## hexagonal BaLaCu4 (No. 191), on the lattice of BaLaZn4
hybrid DFT (HSE06) results
minimum optical phonon frequency ω_min at the Γ point (imaginary modes negative): 36.58 cm⁻¹

## triclinic Na5LiCl3Br3 (No. 1)
PET-OMAD-S (machine-learned potential) results
transverse sound velocity v_t of the polycrystalline aggregate: 1.128 km/s
Debye temperature from elastic wave velocities: 122.5 K